Calculated properties

| Crystal | Symmetry | Method | Remark | Net magnetic moment [μB/atom] |
|---|---|---|---|---|
| La2AsCl2 | R-3m | LDA | - | 0.00 |
| TlAgBi2SnS5 | R3m | r2SCAN+rVV10 | - | 0.00 |
| Li2SnSiTe4 | I-42m | r2SCAN | - | 0.00 |
| LiTi3O4 | C2/m | r2SCAN | - | 0.00 |
| Na5Mg3SbN | P4mm | r2SCAN | - | 0.02 |
| Mg7Si2B10 | P-6m2 | r2SCAN | - | 0.00 |
| MgSb2O | Pmna | r2SCAN | - | 0.00 |
| P2O5 | C2/c | r2SCAN | - | 0.00 |
| Mg19BeSe19S | R3m | r2SCAN+rVV10 | - | 0.00 |
| BaAl2VO6 | Cmc2_1 | r2SCAN+U | the magnetic order is undecided | 0.10 |
| Sr3LaGe4O12 | Im-3m | r2SCAN+rVV10 | - | 0.00 |
| CaZnSnP2 | P6_3mc | r2SCAN+rVV10 | - | 0.00 |
| Cd4TeSeS2 | I-42m | r2SCAN+rVV10 | - | 0.00 |
| Sc2MgAl5 | P4/mmm | r2SCAN+rVV10 | - | 0.00 |
| Tb4PtGa12 | Im-3m | r2SCAN | 4f moments left out | 0.00 |
| HfTaAs2 | P-6m2 | r2SCAN+rVV10 | the magnetic order is undecided | 0.16 |